DFT results

With PBEsol, we obtain for Bi2InTeSe3Cl [Cm] a mean electron mass of 0.23 m_e.
With GLLB-SC, we obtain for TiSiS₄ [I4₁/amd] (remark: doubtful) a mean electron mass of 1.68 m_e.
With PBEsol+D3(BJ), we obtain for MgCd3Zn3Se7 [R3m] a mean electron mass of 0.09 m_e.
With r2SCAN, we obtain for Cs₂SbO₃F [I4mm] (remark: doubtful) a mean electron mass of 0.50 m_e.
Calculations on Zn₃Se₂Te [Pmm2] with PBEsol yield a mean electron mass of 0.09 m_e.
With rVV10, we obtain for Sb2Sc2SeS3Te2 [Cm] a mean electron mass of 0.77 m_e.
Calculations on Sn₂Cs₂PSb [P3m1] with PBEsol yield a mean electron mass of 0.42 m_e.
With HSE06, we obtain for NaK₃Rb₂O₂Te [Pmm2] a mean electron mass of 0.47 m_e.